Relaxed structures from a DFT study of an O vacancy near the interface of Al2O3 on Ge(001)

They can include metastable forms and reference structures, such as a clean host or a free molecule. Learned potentials proposed many of the starting structures, and made any amorphous part.

A reaction's end (Al52Ge96H5O89, charge +1), relaxed in r2SCAN:
242
Lattice="11.3521 0 0 0 11.3521 0 0.9681 0.4424 29.8057" pbc="T T T"
O 8.505 8.777 0.092
Ge 5.008 10.591 0.419
Ge 2.056 1.958 0.513
Ge 4.394 4.235 0.482
Ge 7.479 1.43 0.697
Ge 10.577 4.896 0.715
Ge 1.063 6.55 0.813
Ge 7.451 7.464 0.838
Ge 9.869 9.728 0.883
Ge 3.345 0.334 1.894
Ge 5.971 2.948 1.915
Ge 0.277 3.045 1.89
Ge 3.066 5.748 1.949
Ge 5.81 8.815 1.969
Ge 8.839 5.871 2.097
Ge 0.229 8.485 2.07
Ge 8.758 0.073 2.203
Ge 1.739 10.143 3.211
Ge 4.445 7.274 3.321
Ge 10.267 1.579 3.374
Ge 1.737 4.317 3.447
Ge 7.324 4.432 3.362
Ge 4.625 1.616 3.497
Ge 7.311 10.013 3.54
Ge 10.173 7.248 3.619
Ge 0.344 0.163 4.761
Ge 8.785 2.998 4.769
Ge 5.913 5.879 4.764
Ge 3.063 8.705 4.751
Ge 5.965 0.15 4.906
Ge 3.141 2.966 4.891
Ge 0.3 5.762 4.86
Ge 8.751 8.664 4.966
Ge 10.195 4.381 6.243
Ge 4.532 4.457 6.235
Ge 1.676 7.269 6.225
Ge 4.494 10.076 6.231
Ge 10.229 10.139 6.231
Ge 1.711 1.545 6.271
Ge 7.398 1.593 6.262
Ge 7.316 7.221 6.291
Ge 5.95 3.026 7.642
Ge 0.25 8.682 7.643
Ge 3.115 0.129 7.675
Ge 8.816 0.18 7.677
Ge 0.26 2.977 7.657
Ge 8.776 5.801 7.654
Ge 3.107 5.863 7.65
Ge 5.907 8.677 7.665
Ge 4.535 1.583 9.064
Ge 10.215 1.589 9.106
Ge 1.678 4.427 9.067
Ge 7.369 4.408 9.08
Ge 4.505 7.27 9.085
Ge 10.17 7.256 9.062
Ge 1.677 10.083 9.063
Ge 7.353 10.098 9.069
Ge 5.966 0.194 10.5
Ge 11.648 0.164 10.479
Ge 3.082 2.973 10.481
Ge 8.764 2.987 10.498
Ge 5.959 5.863 10.454
Ge 11.608 5.863 10.484
Ge 3.069 8.675 10.481
Ge 8.742 8.654 10.496
Ge 4.54 4.428 11.81
Ge 4.479 10.119 11.849
Ge 10.196 10.111 11.832
Ge 10.176 4.431 11.871
Ge 1.647 7.308 11.934
Ge 1.675 1.558 11.964
Ge 7.386 1.587 11.969
Ge 7.308 7.251 11.96
Ge 3.126 5.827 13.206
Ge 11.53 2.984 13.309
Ge 5.922 3.072 13.294
Ge 8.76 5.789 13.333
Ge 5.844 8.74 13.304
Ge 11.564 8.78 13.334
Ge 8.865 11.478 13.324
Ge 3.125 11.47 13.38
Ge 1.72 4.397 14.584
Ge 4.648 1.53 14.714
Ge 4.416 7.258 14.704
Ge 10.129 7.327 14.683
Ge 7.308 10.146 14.67
Ge 7.436 4.291 14.822
Ge 10.188 1.597 14.859
Ge 1.612 10.162 14.879
Ge 11.702 5.93 15.86
Ge 6.184 6.06 15.9
Ge 6.475 0.626 16.019
Ge 2.985 2.804 15.962
Ge 8.498 8.569 16.06
Ge 8.262 2.385 16.203
Ge 2.717 8.377 16.184
Ge 11.87 0.55 16.322
O 7.358 7.231 16.656
O 1.41 7.095 16.912
O 1.688 1.905 16.971
H 11.01 5.183 17.018
H 6.028 0.373 17.46
O 6.245 3.261 17.515
O 3.406 3.563 17.53
O 3.456 9.174 17.517
O 9.078 9.367 17.486
O 5.533 5.896 17.595
H 11.355 11.364 17.661
O 8.745 2.398 17.947
Al 4.984 4.243 18.153
O 6.375 9.135 18.189
Al 6.392 7.311 18.46
Al 1.824 3.129 18.559
Al 1 6.632 18.658
Al 4.681 9.19 18.72
Al 7.03 2.429 18.906
O 1.744 5.025 18.857
O 11.437 2.983 19.006
Al 8.208 9.268 19.017
O 5.788 1.237 19.198
O 7.925 7.43 19.339
O 10.711 6.071 19.377
Al 9.874 2.142 19.535
O 4.948 7.663 19.564
O 1.417 8.01 19.551
O 4.505 4.621 19.769
O 9.997 8.828 20.012
O 4.412 10.391 19.97
O 8.198 1.689 20.147
O 6.962 3.76 20.107
Al 11.203 4.457 20.129
Al 9.468 7.135 20.118
O 7.66 10.531 20.095
O 2.519 2.956 20.215
Al 6.006 11.275 20.235
Al 2.827 4.821 20.36
O 10.317 0.601 20.557
Al 11.691 8.87 20.572
O 9.751 3.638 20.673
O 1.309 10.405 20.964
Al 5.7 4.37 21.168
O 3.159 6.369 21.225
Al 3.106 10.393 21.186
O 1.079 4.959 21.314
Al 4.636 7.453 21.316
Al 8.56 11.625 21.316
Al 8.182 3.132 21.379
O 5.785 6.089 21.602
Al 11.616 0.376 21.701
O 8.929 6.826 21.794
Al 2.721 2.351 21.896
O 11.535 7.628 21.935
O 3.43 0.61 22.046
O 3.55 8.89 22.043
O 6.226 11.485 21.996
O 4.526 3.334 22.067
Al 1.614 6.502 22.05
O 6.33 8.432 22.108
O 0.971 1.847 22.307
Al 7.178 6.88 22.299
O 8.623 1.698 22.464
O 7.297 4.23 22.462
O 8.505 10.327 22.681
Al 10.166 7.139 23.048
Al 4.899 0.568 23.094
Al 6.77 9.83 23.112
O 11.225 10.874 23.208
O 2.553 3.212 23.512
O 1.933 6.494 23.709
Al 4.28 3.468 23.829
Al 3.862 9.022 23.808
O 5.109 10.335 23.871
O 7.451 6.435 23.98
Al 9.713 10.251 24.029
Al 0.87 2.649 24.059
Al 8.803 1.843 24.172
Al 7.139 4.564 24.172
O 10.462 5.788 24.189
O 9.983 8.449 24.187
O 4.821 1.827 24.31
O 10.271 2.852 24.367
O 4.51 7.575 24.393
O 5.312 4.764 24.544
O 2.571 9.977 24.646
Al 1.026 10.879 24.597
O 7.354 2.731 24.658
Al 0.819 5.868 24.78
O 7.16 9.129 24.848
O 8.992 11.613 24.987
O 1.298 1.201 25.069
O 12.168 4.175 25.214
Al 9.979 4.35 25.375
Al 7.663 7.475 25.388
Al 4.923 6.319 25.462
O 11.185 10.044 25.613
O 8.202 4.688 25.703
Al 10.722 8.235 25.979
Al 5.165 1.482 26.063
O 12.025 6.961 26.161
O 6.561 11.736 26.197
Al 6.426 9.979 26.289
O 3.719 0.56 26.444
Al 7.307 3.235 26.399
O 9.055 7.643 26.436
Al 3.247 10.127 26.38
O 6.364 6.869 26.482
O 2.762 3.069 26.645
O 3.789 5.857 26.734
Al 8.381 11.705 26.746
Al 2.123 1.414 26.773
O 5.619 3.006 26.84
Al 0.916 3.797 26.996
O 2.776 8.477 26.962
O 4.885 9.588 26.968
O 8.455 2.143 27.075
O 10.449 4.002 27.058
O 1.696 10.939 27.235
Al 2.164 6.803 27.285
O 7.921 9.971 27.334
O 11.95 2.132 27.536
Al 11.261 10.561 27.464
Al 3.507 4.303 27.595
O 9.987 11.737 27.567
O 10.725 8.891 27.696
Al 10.14 2.256 27.81
O 1.797 5.056 27.868
Al 8.985 8.678 27.97
Al 6.409 6.816 28.289
Al 3.891 8.596 28.443
O 6.254 5.178 28.882
O 8.007 7.461 28.914
H 5.529 10.557 28.868
O 2.646 1.338 28.982
O 2.554 7.313 28.98
Al 2.138 11.025 29.008
H 10.96 5.085 29.145
O 5.259 7.778 29.084
O 11.769 10.811 29.32
O 3.966 3.756 29.367
O 9.675 2.574 29.5
O 3.296 9.899 29.465
O 7.316 0.758 29.677

A reaction's end (Al52Ge96H5O89, charge +1), relaxed in r2SCAN:
242
Lattice="11.3521 0 0 0 11.3521 0 0.9681 0.4424 29.8057" pbc="T T T"
O 8.519 8.762 0.093
Ge 4.998 10.607 0.434
Ge 2.047 1.966 0.515
Ge 4.38 4.229 0.512
Ge 7.467 1.433 0.701
Ge 10.564 4.909 0.721
Ge 1.057 6.555 0.815
Ge 7.446 7.467 0.861
Ge 9.874 9.735 0.889
Ge 3.332 0.347 1.905
Ge 5.962 2.946 1.93
Ge 0.261 3.051 1.887
Ge 3.051 5.753 1.961
Ge 5.801 8.827 1.975
Ge 8.83 5.875 2.111
Ge 0.227 8.49 2.075
Ge 8.748 0.077 2.202
Ge 1.726 10.154 3.217
Ge 4.431 7.286 3.323
Ge 10.251 1.587 3.374
Ge 7.31 4.439 3.37
Ge 4.611 1.624 3.51
Ge 1.717 4.322 3.45
Ge 7.299 10.024 3.544
Ge 10.163 7.26 3.624
Ge 0.327 0.174 4.76
Ge 8.769 3.005 4.772
Ge 5.897 5.891 4.765
Ge 3.05 8.715 4.753
Ge 5.952 0.158 4.911
Ge 3.123 2.977 4.895
Ge 0.284 5.771 4.863
Ge 8.737 8.675 4.969
Ge 10.176 4.392 6.242
Ge 4.511 4.474 6.233
Ge 1.658 7.282 6.223
Ge 4.477 10.087 6.232
Ge 10.211 10.155 6.231
Ge 1.69 1.556 6.27
Ge 7.38 1.606 6.263
Ge 7.299 7.234 6.29
Ge 5.927 3.041 7.636
Ge 8.756 5.814 7.649
Ge 3.086 5.876 7.649
Ge 11.582 8.696 7.638
Ge 3.097 0.143 7.67
Ge 8.797 0.196 7.678
Ge 11.592 2.989 7.656
Ge 5.889 8.69 7.663
Ge 4.51 1.602 9.055
Ge 10.193 1.608 9.107
Ge 1.654 4.44 9.063
Ge 7.344 4.423 9.07
Ge 4.482 7.286 9.08
Ge 10.151 7.27 9.054
Ge 1.657 10.098 9.054
Ge 7.33 10.116 9.063
Ge 5.934 5.876 10.444
Ge 5.94 0.216 10.488
Ge 11.634 0.182 10.47
Ge 3.054 2.986 10.477
Ge 8.736 3.012 10.493
Ge 11.584 5.874 10.479
Ge 3.042 8.688 10.472
Ge 8.725 8.674 10.481
Ge 4.512 4.445 11.799
Ge 10.183 10.122 11.813
Ge 4.439 10.152 11.829
Ge 10.147 4.449 11.873
Ge 1.62 7.32 11.925
Ge 7.285 7.272 11.937
Ge 1.647 1.581 11.965
Ge 7.362 1.605 11.958
Ge 3.102 5.843 13.199
Ge 11.472 2.977 13.315
Ge 5.889 3.089 13.283
Ge 8.728 5.822 13.326
Ge 5.815 8.766 13.257
Ge 11.565 8.813 13.325
Ge 8.875 11.518 13.293
Ge 3.065 11.46 13.382
Ge 1.671 4.409 14.554
Ge 7.305 10.168 14.591
Ge 4.602 1.539 14.685
Ge 4.381 7.317 14.672
Ge 10.12 7.358 14.67
Ge 7.41 4.312 14.809
Ge 10.277 1.482 14.893
Ge 1.474 10.269 14.912
Ge 6.169 6.126 15.846
Ge 6.494 0.663 15.923
Ge 2.914 2.796 15.918
Ge 11.662 5.939 15.857
Ge 8.487 8.622 16.037
Ge 8.33 2.391 16.11
Ge 2.634 8.44 16.112
Ge 11.746 0.447 16.729
O 7.36 7.26 16.663
O 1.344 7.147 16.893
O 1.687 1.957 17.018
H 10.962 5.19 17.004
H 6.076 0.275 17.326
O 3.38 3.659 17.433
O 5.449 5.99 17.536
O 3.319 9.11 17.544
O 8.914 9.512 17.495
O 6.328 3.459 17.57
O 8.737 2.47 17.899
Al 4.932 4.315 18.026
O 6.174 9.135 18.079
Al 6.358 7.316 18.42
Al 1.81 3.182 18.485
Al 1.026 6.732 18.642
Al 4.522 9.114 18.744
O 1.728 5.104 18.833
Al 7.803 9.419 18.839
Al 7.064 2.484 18.875
O 11.412 3.162 18.88
O 5.739 1.362 19.018
O 7.9 7.627 19.312
Al 9.883 2.277 19.374
O 10.711 6.238 19.352
O 4.981 7.652 19.622
O 4.433 4.612 19.657
O 1.581 7.973 19.664
H 10.566 11.249 19.678
O 4.315 10.42 19.922
Al 11.202 4.593 20.044
O 8.316 1.63 20.113
Al 9.483 7.38 20.076
O 7.389 10.56 20.079
Al 5.787 11.433 20.081
O 10.724 0.711 20.188
O 2.473 2.989 20.188
O 10.223 8.965 20.164
O 6.948 3.632 20.279
Al 2.768 4.858 20.315
O 9.781 3.688 20.589
Al 11.861 8.804 20.715
Al 5.517 4.281 20.999
O 1.357 10.387 21.068
Al 3.127 10.378 21.236
O 1.072 5.011 21.283
O 3.255 6.287 21.302
Al 8.294 3.206 21.421
Al 4.76 7.363 21.379
Al 7.969 0.355 21.465
O 5.838 5.9 21.556
Al 11.662 0.379 21.691
O 9.022 6.886 21.744
O 6.172 0.608 21.751
Al 2.702 2.368 21.871
O 3.434 0.621 22.039
O 3.584 8.852 22.038
O 4.508 3.288 22.051
Al 1.715 6.451 22.133
O 11.693 7.634 22.105
O 6.368 8.154 22.166
O 0.953 1.858 22.306
Al 7.32 6.509 22.283
O 8.646 1.707 22.464
O 7.781 4.495 22.549
O 8.253 10.345 22.729
Al 4.958 0.636 23.018
Al 10.208 7.161 23.048
O 11.148 10.905 23.176
Al 6.762 9.45 23.275
O 2.554 3.206 23.507
O 5.206 10.328 23.636
Al 4.284 3.471 23.826
O 2.085 6.336 23.78
Al 3.878 9.043 23.787
O 7.474 6.446 24.044
Al 9.629 10.266 23.962
Al 0.878 2.651 24.071
Al 8.827 1.859 24.19
Al 7.222 4.582 24.207
O 10.503 5.819 24.203
O 9.924 8.489 24.165
O 4.847 1.826 24.298
O 10.289 2.855 24.364
O 4.557 7.641 24.442
O 5.349 4.77 24.504
O 7.367 2.756 24.627
O 2.604 10.013 24.614
Al 1.012 10.883 24.572
Al 0.857 5.859 24.802
O 7.13 9.041 24.983
O 8.999 11.61 24.972
O 1.297 1.195 25.065
O 12.154 4.165 25.233
Al 10.022 4.355 25.386
Al 4.936 6.318 25.458
Al 7.694 7.395 25.482
O 11.235 10.026 25.612
O 8.242 4.681 25.745
Al 10.738 8.256 25.985
Al 5.19 1.467 26.052
O 12.043 6.983 26.148
O 6.578 11.704 26.195
O 3.734 0.562 26.42
Al 7.327 3.23 26.4
Al 6.449 9.958 26.402
Al 3.242 10.133 26.386
O 6.37 6.807 26.528
O 9.1 7.627 26.477
O 2.768 3.077 26.653
O 3.786 5.856 26.718
Al 8.406 11.689 26.743
Al 2.144 1.416 26.786
O 5.65 2.984 26.823
O 8.483 2.125 27.028
Al 0.921 3.79 27.015
O 2.774 8.487 26.96
O 4.875 9.596 26.986
O 10.461 3.993 27.074
O 1.722 10.946 27.246
Al 2.169 6.817 27.283
O 7.96 9.969 27.381
O 11.964 2.124 27.543
Al 11.293 10.563 27.467
O 10.012 11.732 27.547
Al 3.489 4.324 27.612
O 10.758 8.898 27.705
Al 10.151 2.248 27.811
O 1.79 5.071 27.863
Al 9.027 8.669 28.022
Al 6.411 6.797 28.331
Al 3.883 8.596 28.457
O 6.253 5.165 28.917
O 8.011 7.454 28.931
H 5.508 10.58 28.885
O 2.669 1.341 28.97
O 2.558 7.311 28.978
Al 2.148 11.033 29.027
H 10.95 5.104 29.148
O 5.261 7.786 29.084
O 11.775 10.827 29.324
O 3.954 3.768 29.366
O 9.653 2.569 29.483
O 3.292 9.895 29.479
O 7.304 0.768 29.669

A reaction's end (Al52Ge96H5O89, charge +1), relaxed in r2SCAN:
242
Lattice="11.3521 0 0 0 11.3521 0 0.9681 0.4424 29.8057" pbc="T T T"
O 8.529 8.762 0.066
Ge 5.031 10.571 0.436
Ge 2.068 1.962 0.509
Ge 4.404 4.237 0.477
Ge 7.491 1.418 0.699
Ge 10.599 4.878 0.738
Ge 1.079 6.541 0.817
Ge 7.471 7.457 0.826
Ge 9.885 9.722 0.87
Ge 3.358 0.321 1.889
Ge 5.985 2.939 1.913
Ge 0.305 3.03 1.915
Ge 3.085 5.74 1.957
Ge 5.843 8.8 1.989
Ge 8.854 5.86 2.101
Ge 0.246 8.478 2.069
Ge 8.78 0.062 2.204
Ge 1.764 10.121 3.222
Ge 4.478 7.251 3.337
Ge 10.297 1.551 3.391
Ge 7.349 4.41 3.37
Ge 4.645 1.596 3.498
Ge 1.769 4.301 3.463
Ge 10.197 7.234 3.623
Ge 7.347 9.995 3.555
Ge 0.373 0.131 4.782
Ge 8.812 2.971 4.783
Ge 5.942 5.849 4.785
Ge 3.093 8.679 4.765
Ge 5.99 0.129 4.913
Ge 3.17 2.941 4.907
Ge 0.325 5.743 4.869
Ge 8.782 8.64 4.986
Ge 1.71 7.236 6.241
Ge 4.53 10.046 6.247
Ge 1.746 1.511 6.292
Ge 7.43 1.56 6.278
Ge 4.566 4.422 6.259
Ge 10.23 4.351 6.257
Ge 7.354 7.189 6.313
Ge 10.266 10.101 6.261
Ge 8.848 0.145 7.701
Ge 0.294 2.942 7.679
Ge 5.984 2.985 7.669
Ge 3.139 5.825 7.674
Ge 8.815 5.763 7.678
Ge 0.289 8.636 7.673
Ge 5.944 8.643 7.687
Ge 3.153 11.444 7.7
Ge 4.578 1.535 9.098
Ge 10.253 1.548 9.132
Ge 1.719 4.379 9.096
Ge 7.411 4.361 9.105
Ge 4.545 7.228 9.107
Ge 10.22 7.199 9.1
Ge 1.722 10.033 9.089
Ge 7.392 10.056 9.099
Ge 3.119 2.92 10.514
Ge 8.8 2.938 10.535
Ge 6 5.814 10.475
Ge 11.654 5.796 10.537
Ge 3.118 8.627 10.516
Ge 8.791 8.608 10.519
Ge 6.009 11.497 10.546
Ge 11.692 11.466 10.499
Ge 4.59 4.371 11.836
Ge 10.222 4.346 11.932
Ge 4.521 10.071 11.9
Ge 10.247 10.059 11.858
Ge 1.72 1.492 11.996
Ge 7.439 1.533 12.026
Ge 1.706 7.248 11.973
Ge 7.359 7.199 11.975
Ge 5.957 3.021 13.344
Ge 3.191 5.759 13.25
Ge 5.904 8.677 13.329
Ge 11.551 2.85 13.377
Ge 8.796 5.734 13.359
Ge 11.645 8.749 13.357
Ge 3.147 11.404 13.439
Ge 8.941 11.422 13.378
Ge 1.776 4.272 14.576
Ge 4.507 7.193 14.741
Ge 10.211 7.267 14.67
Ge 7.382 10.07 14.701
Ge 4.681 1.474 14.767
Ge 7.489 4.232 14.863
Ge 10.355 1.368 15.009
Ge 1.593 10.161 14.962
Ge 11.775 5.836 15.808
Ge 6.563 0.593 16.011
Ge 3.004 2.721 16.034
Ge 6.291 6.024 15.973
Ge 2.77 8.342 16.13
Ge 8.623 8.511 16.092
Ge 8.399 2.306 16.157
O 7.499 7.171 16.739
Ge 11.877 0.29 16.819
O 1.494 7.02 16.819
H 11.059 5.157 16.995
O 1.749 1.847 17.108
H 6.138 0.287 17.44
O 6.17 3.326 17.5
O 3.361 3.659 17.533
O 3.46 9.085 17.535
O 9.15 9.382 17.536
O 5.598 5.933 17.664
O 8.713 2.439 17.941
O 6.384 9.103 18.115
Al 4.933 4.304 18.179
Al 1.803 3.124 18.536
Al 0.901 6.731 18.537
Al 6.505 7.283 18.531
Al 4.71 9.171 18.69
O 1.634 5.104 18.842
Al 6.982 2.534 18.874
Al 8.027 9.353 18.895
O 11.406 3.017 18.964
O 1.023 8.349 19.109
O 5.713 1.397 19.259
O 10.673 6.163 19.31
O 8.056 7.59 19.409
Al 9.829 2.218 19.474
O 5.023 7.696 19.6
Al 11.642 9.768 19.629
O 4.427 4.719 19.794
O 4.439 10.429 19.904
Al 11.19 4.531 20.027
O 7.606 10.627 20.014
O 8.157 1.788 20.144
O 6.921 3.882 20.084
O 2.508 3.003 20.182
O 9.996 9.168 20.187
Al 5.963 11.387 20.202
Al 2.72 4.9 20.309
Al 9.658 7.255 20.345
O 10.295 0.597 20.485
O 9.726 3.724 20.609
O 1.369 10.732 20.686
O 2.907 6.566 21.042
H 9.639 9.545 21.022
Al 3.129 10.516 21.11
Al 5.635 4.427 21.169
Al 8.435 0.391 21.312
Al 8.166 3.25 21.345
O 1.053 4.892 21.288
Al 4.477 7.5 21.285
Al 11.602 0.512 21.669
O 5.569 6.127 21.718
O 11.106 7.272 21.705
O 8.709 6.912 21.838
Al 2.731 2.438 21.869
Al 1.356 6.527 21.934
O 3.464 0.687 22.009
O 3.492 9.004 21.99
O 6.298 11.58 21.969
O 4.528 3.334 22.07
O 6.255 8.498 22.114
O 0.963 1.946 22.301
Al 7.006 6.922 22.34
O 8.657 1.792 22.44
O 7.254 4.312 22.45
O 8.556 10.334 22.577
Al 4.933 0.645 23.062
Al 9.987 7.059 23.079
Al 6.775 9.858 23.099
O 11.284 10.902 23.126
O 2.557 3.276 23.503
O 1.7 6.674 23.582
Al 4.274 3.497 23.838
Al 3.853 9.091 23.759
O 5.116 10.397 23.807
O 7.372 6.47 24.011
Al 9.769 10.271 23.976
Al 0.877 2.719 24.058
O 9.987 8.461 24.14
Al 8.81 1.892 24.158
Al 7.102 4.6 24.179
O 4.82 1.86 24.313
O 10.359 5.78 24.26
O 10.27 2.894 24.395
O 4.434 7.612 24.357
O 7.349 2.771 24.628
O 5.282 4.8 24.555
O 2.584 10.029 24.63
Al 1.047 10.929 24.561
Al 12.111 5.923 24.744
O 7.15 9.168 24.822
O 8.984 11.625 24.909
O 1.307 1.249 25.04
O 0.847 4.238 25.193
Al 9.916 4.379 25.407
Al 4.893 6.377 25.448
Al 7.63 7.515 25.399
O 11.176 10.085 25.541
O 8.146 4.719 25.728
Al 10.711 8.267 25.934
Al 5.158 1.497 26.062
O 12.014 6.996 26.141
O 6.566 0.408 26.164
Al 6.423 10.008 26.282
O 3.714 0.584 26.442
Al 7.289 3.247 26.389
O 9.045 7.672 26.409
Al 3.241 10.15 26.37
O 6.324 6.936 26.484
O 2.765 3.105 26.636
O 3.765 5.895 26.719
Al 8.391 11.721 26.693
Al 2.123 1.451 26.761
O 5.619 3.009 26.84
O 4.879 9.609 26.934
O 8.469 2.16 27.014
Al 0.91 3.839 26.973
O 2.758 8.509 26.959
O 10.445 4.039 27.058
O 1.683 10.972 27.206
Al 2.142 6.835 27.278
O 7.928 9.995 27.304
Al 11.261 10.589 27.429
O 9.992 0.409 27.51
O 11.944 2.168 27.5
Al 3.486 4.344 27.599
O 10.721 8.926 27.642
Al 10.14 2.275 27.786
O 1.782 5.088 27.863
Al 8.987 8.699 27.956
Al 6.39 6.847 28.292
Al 3.867 8.616 28.445
O 6.24 5.203 28.868
O 7.999 7.484 28.894
H 5.561 10.519 28.889
O 2.624 1.368 28.964
O 2.539 7.335 28.977
Al 2.123 11.055 28.987
O 5.241 7.809 29.083
H 10.985 5.053 29.17
O 11.756 10.822 29.293
O 3.963 3.775 29.359
O 3.286 9.935 29.442
O 9.665 2.563 29.473
O 7.333 0.739 29.68
